DFT-PBEsol predicts that Sc4InSiC2 (P-6m2) has an elastic constant C33 of 201.2 GPa, an elastic constant C44 of 53.71 GPa, a Poisson's ratio (Hill average) of 0.237, a longitudinal speed of sound in a polycrystal of 6.573 km/s, a transverse speed of sound in a polycrystal of 3.861 km/s and an elastic Debye temperature of 495.6 K.
DFT-PBEsol gives AgCuMgSnTe4 (I-4) (-1% [001] uniaxial strain) a volume of 30.9 Å³/atom.
PET-MAD-S 1.6+D3(BJ) (machine-learned potential) predicts that Cs2Rb2AuI2Br (Cmmm) has a transverse speed of sound in a polycrystal of 1.181 km/s and an elastic Debye temperature of 107.3 K.
DFT-r2SCAN predicts that NaBiF6 (P312) has an energy of formation of -2.34 eV/atom.
DFT-r2SCAN gives ordered In0.75Al0.25Bi (P-4m2) a density of 6.790 g/cm³, a mean distance to the nearest neighbour of 2.868 Å, a lattice constant a of 4.714 Å, a lattice constant c of 13.29 Å and a mean distance from the Bi site to its 4 nearest neighbours of 2.884 Å.
LAK predicts that MoMn2Al (Fm-3m) ((001) plane strained biaxially by -4.5%) (remark: doubtful) has a volume of 14.9 Å³/atom.
DFT-PBEsol gives GaAl3N3P (Amm2) a volume of 12.8 Å³/atom.
PET-MAD-S 1.6 (machine-learned potential) gives Pb3GeSSe3 (Cm) (remark: without LO-TO splitting) a top optical phonon of 197 cm-1.
DFT-r2SCAN gives CaRhNiSi2 (I-4m2) a calculated band gap of 0.00 eV.
PET-OMAD-S (machine-learned potential) gives LiHfPtGa (F-43m) a volume of 15.3 Å³/atom.
DD-RSH-CAM gives RhAsSe (P213) (at 5 GPa) a calculated smallest direct gap of 1.891 eV.
DFT-r2SCAN predicts that MgCd2Hg2O5 (P1) has a mean distance from Hg to its 4 nearest neighbours of 2.268 Å.
revM11 gives PtZnF6 (R-3) (constrained to the PtHgF6 lattice) a calculated smallest direct gap of 10.04 eV.
DD-PBE0 gives InGa2P3 (P3m1) ((0001) plane strained biaxially by +0.8%) a calculated band gap of 1.44 eV.
HISS gives half-Heusler MgAuSn (F-43m) (remark: without LO-TO splitting) a top optical phonon of 211 cm-1.
PBEsol+D3(BJ) gives KNa2P (Fm-3m) a lowest optical phonon at the zone centre (negative if imaginary) of 148.6 cm⁻¹.
r2SCANh gives AgCu2PS4 (Pmn2_1) (+2.4% [010] uniaxial strain, lateral dimensions fixed) a calculated band gap of 2.20 eV.
SCAN predicts that Ga2Sb (P6_3/mmc) (+2.4% [0001] uniaxial strain, lateral dimensions fixed) has a density of states within about 0.2 eV of the Fermi level of 0.407 states/eV per atom and a uniaxial stress, positive in tension of 1.314 GPa.
r2SCAN+D3(BJ) predicts that Cd3Zn3Se2Te4 (Cm) has a volume of 29.2 Å³/atom.
DFT-r2SCAN gives Ga3AlPSb3 (Cm) a volume of 26.6 Å³/atom.
DFT (LDA) predicts that NbVW2 (Fm-3m) has a volume of 15.0 Å³/atom.
DFT-HSE06 gives ZrS2 (Fd-3m) a calculated smallest direct gap of 1.242 eV.
DFT-r2SCAN gives BaCd2 (Fd-3m) a density of states within about 0.2 eV of the Fermi level of 0.935 states/eV per atom, a Drude plasma energy (mean over directions) of 4.206 eV and a resistivity times mean free path, ρλ (mean over directions) of 13.59 10⁻¹⁶ Ω m².
AM05 predicts that MgMoN2 (P63/mmc) (at 6 GPa) has a calculated band gap of 0.77 eV.